Task: estimate the DFT (PBEsol) result for tetragonal Cu4YLaO8 (space group I-4, #82).
Answer: formation energy -1.74 eV atom⁻¹